* tetragonal NaCu3Zn2Sn2Se8 (102) surface in P-4, tetragonal, against: TiO2: band alignment (HSE06, as a correction to r2SCAN+rVV10) (remark: from the mean of two faces 0.3 eV apart; a learned potential puts a cut that couldn't be used 0.07 J/m² lower) HSE06 conduction band offset at the most stable surface relative to rutile TiO2 0.41 eV, hole barrier height from rutile TiO2 (HSE06) -2.72 eV, lower of the electron and hole barriers from rutile TiO2 at the HSE06 level -2.72 eV